Calculated properties

Task: estimate the mBJ result for BaSnHf2O6 in Pmm2, no. 25 (remark: doubtful).
Answer: orientationally averaged effective hole mass (harmonic average) 2.086 m_0

Task: estimate the TASK result for Ag2HgSnS2Te2 in C2, no. 5.
Answer: orientationally averaged effective hole mass (harmonic average) 0.229 m_0

Task: estimate the PBEsol result for BaSr2MgAs2O in I4mm, no. 107 (remark: doubtful).
Answer: orientationally averaged effective hole mass (harmonic average) 0.355 m_0

Q: What does r2SCAN give for GaB2NP2 in P3m1, no. 156?
A: The orientationally averaged effective hole mass (harmonic average) is 0.359 m_0, the VRH shear modulus G is 141.1 GPa, the aggregate Young's modulus Y (VRH) is 331.5 GPa, the single-crystal elastic constant C11 is 382.6 GPa and the single-crystal elastic constant C12 is 67.13 GPa.

Task: estimate the LDA result for Mg2PbO4 in C2/m, no. 12 (remark: doubtful).
Answer: orientationally averaged effective hole mass (harmonic average) 2.482 m_0

In experiments on unstrained SiC (6H, P63mc), the hole mass is 1 m_e (single overall value).
Task: estimate the GFN1-xTB (tight binding) result for 21R-SiC ([1-100]–[11-20] shear strain: +6.75%).
Answer: orientationally averaged effective hole mass (harmonic average) 1.001 m_0

Q: What does r2SCAN+D3(BJ)-ATM give for C17H22B10 in P-1, no. 2 (under 1 GPa pressure) (remark: doubtful: the cell isn't fully relaxed)?
A: The orientationally averaged effective hole mass (harmonic average) is 3.814 m_0.

Task: estimate the r2SCAN result for Mg7S5SeTe in R3m, no. 160.
Answer: orientationally averaged effective hole mass (harmonic average) 0.482 m_0

Q: What does PBEsol give for wurtzite BeTe?
A: The orientationally averaged effective hole mass (harmonic average) is 0.348 m_0, the VRH shear modulus G is 40.50 GPa, the aggregate Young's modulus Y (VRH) is 99.21 GPa, the single-crystal elastic constant C11 is 118.9 GPa and the single-crystal elastic constant C12 is 35.59 GPa.

Q: What does LDA give for Na3ClI2 in Imm2, no. 44 (remark: doubtful)?
A: The orientationally averaged effective hole mass (harmonic average) is 1.662 m_0.

Q: What does PBEsol give for SrBa2Te3 in P-3m1, no. 164?
A: The orientationally averaged effective hole mass (harmonic average) is 0.353 m_0.

Q: What does vdW-DF give for Mg5TeSe4 in Immm, no. 71 (-1% biaxial strain parallel to (100))?
A: The orientationally averaged effective hole mass (harmonic average) is 0.471 m_0.

Q: What does optB88-vdW give for CdP2 in Pna21?
A: The orientationally averaged effective hole mass (harmonic average) is 0.539 m_0.

Task: estimate the r2SCAN+rVV10 result for MnC18N5H16O4 in P-1, no. 2 (+4.5% axial strain along [001] at fixed cross-section) (remark: doubtful).
Answer: orientationally averaged effective hole mass (harmonic average) 1.416 m_0

Task: estimate the r2SCAN+D3(BJ) result for CB4Cl6O in R3m, no. 160 (remark: doubtful).
Answer: orientationally averaged effective hole mass (harmonic average) 6.038 m_0

Q: What does vdW-DF-cx give for SrCdYTaO6 in F-43m?
A: The orientationally averaged effective hole mass (harmonic average) is 0.616 m_0.